First-principles data

TiNb₃O₆ [R3̄] by DFT-r2SCAN -> density 5.37 g/cm³, energy above competing phases -53 meV/atom, cohesive energy 6.89 eV/atom
LaTiN2 [Pmmn] by DFT-r2SCAN -> density 6.37 g/cm³, energy above competing phases 22 meV/atom, cohesive energy 6.26 eV/atom, states at Fermi level 0.39 per eV per atom
Y2Ru [Fm-3m], no spin by DFT-r2SCAN -> density 6.02 g/cm³, cohesive energy 5.08 eV/atom, states at Fermi level 0.409 per eV per atom
BaGa₃AlThN₆ [P1] by DFT-r2SCAN -> density 6.81 g/cm³, cohesive energy 5.05 eV/atom
TiWO₅ [Cm] by r2SCAN+U -> density 5.61 g/cm³, energy above competing phases 100 meV/atom
AuAlS₂ [I4̄2d] by DFT-r2SCAN -> density 5.74 g/cm³, energy above competing phases 146 meV/atom, cohesive energy 3.94 eV/atom
Cu₂Pd₃O₈ [Cmmm] by r2SCAN+U -> density 6.74 g/cm³, energy above competing phases 49 meV/atom, states at Fermi level 0.19 per eV per atom
SnWO₄ [Cmmm] by r2SCAN+U -> density 8.50 g/cm³, energy above competing phases 17 meV/atom
Li2Y2MgHfZr3N8 [P3m1] by DFT-r2SCAN -> density 6.46 g/cm³, energy above competing phases 24 meV/atom, cohesive energy 6.09 eV/atom, states at Fermi level 0.13 per eV per atom
TiV₂AlC₂ [P6₃/mmc] by DFT-r2SCAN -> density 4.91 g/cm³, energy above competing phases -8 meV/atom, cohesive energy 6.21 eV/atom, states at Fermi level 0.35 per eV per atom
Y5Bi2O6F9 [Cm] by DFT-r2SCAN -> density 6.27 g/cm³, energy above competing phases 17 meV/atom, cohesive energy 5.89 eV/atom
Fe₂GeS₄ [P4̄2m] by DFT-r2SCAN -> density 3.62 g/cm³, energy above competing phases -7 meV/atom, cohesive energy 4.07 eV/atom
rhombohedral GeSe by r2SCAN+rVV10 -> density 5.49 g/cm³, energy above competing phases 54 meV/atom, cohesive energy 3.57 eV/atom [experimental value: GeSe (Pnma): cohesive energy 642 kJ/mol (heats of formation); GeSe (orthorhombic, Pnma): density 5.6 g/cm³ (298 K)]
ZrMo₂O₈ [P3̄m1] by DFT-r2SCAN -> density 3.71 g/cm³, energy above competing phases 6 meV/atom, cohesive energy 6.14 eV/atom [experimental value: ZrMo2O8 (monoclinic, C2/c): density 4.771 g/cm³ (powder, X-ray density, X-ray diffraction)]
TlPbTa₃TeO₁₀F₂ [P2₁2₁2₁] by DFT-r2SCAN -> density 7.58 g/cm³, energy above competing phases 44 meV/atom, cohesive energy 5.85 eV/atom
Li₄PdH₄ [I4/m] by DFT-r2SCAN -> density 2.86 g/cm³, cohesive energy 2.58 eV/atom, states at Fermi level 0.158 per eV per atom
Mg4V2O9 [P-3c1] by DFT-r2SCAN -> density 3.83 g/cm³, energy above competing phases 70 meV/atom, cohesive energy 5.57 eV/atom
NiIr₂ [Pnma] by DFT-HSE06 -> density 18.48 g/cm³, energy above competing phases 113 meV/atom
MgTi2Ta2N6 [C2] by DFT-r2SCAN -> density 7.95 g/cm³, energy above competing phases 99 meV/atom, cohesive energy 6.50 eV/atom, states at Fermi level 0.29 per eV per atom
Suzuki-type Li₆MgBr₈ by DFT-r2SCAN -> density 3.54 g/cm³, energy above competing phases 4 meV/atom, cohesive energy 3.19 eV/atom
SrScCrO₄ [Pnma] by DFT-r2SCAN -> density 5.05 g/cm³, cohesive energy 6.08 eV/atom
Li₄MoO₅ [Cc] by r2SCAN+U -> density 3.86 g/cm³, energy above competing phases 25 meV/atom
PtIr₂O₆ [P4₂/mnm] by DFT-PBEsol -> density 11.74 g/cm³, states at Fermi level 0.61 per eV per atom
In₃Te₄ [R3̄m] by rev-vdW-DF2 -> density 6.53 g/cm³, energy above competing phases -2 meV/atom, states at Fermi level 0.22 per eV per atom
LiZr₃TaN₆ [C2] by DFT-PBEsol -> density 6.77 g/cm³, energy above competing phases 30 meV/atom
Zn₅As₂S₁₀ [C2] by DFT-r2SCAN -> density 3.61 g/cm³, cohesive energy 3.05 eV/atom
DyScSb₂ [R3̄m] by r2SCAN+rVV10 -> density 6.88 g/cm³, energy above competing phases 8 meV/atom, states at Fermi level 0.13 per eV per atom
NiO2 [C2/m] by DFT-r2SCAN -> density 5.50 g/cm³, cohesive energy 4.29 eV/atom
ThRhSn [P6̄2m] by r2SCAN+rVV10 -> density 11.26 g/cm³, energy above competing phases -117 meV/atom, cohesive energy 6.21 eV/atom, states at Fermi level 0.22 per eV per atom
melilite-type Y₂Be₂SiO₇ by DFT-r2SCAN -> density 4.42 g/cm³, energy above competing phases -18 meV/atom, cohesive energy 6.81 eV/atom [experimental value: density 4280 kg/m³]
Ga₂Al₃SeI₉ [P1] by DFT-r2SCAN -> density 3.65 g/cm³, energy above competing phases 21 meV/atom, cohesive energy 2.71 eV/atom
Ti₃Be₄C₅ [R3̄m] by DFT-r2SCAN -> density 3.91 g/cm³, energy above competing phases 11 meV/atom, cohesive energy 6.22 eV/atom, states at Fermi level 0.09 per eV per atom